DFT results

## Ba2Au2SnAs in P-6m2
r²SCAN results
formation energy from the elements: -0.92 eV per atom

## Be2 Hg1 S1 Se2 in P3m1, no. 156
r²SCAN results
formation energy from the elements: -0.64 eV per atom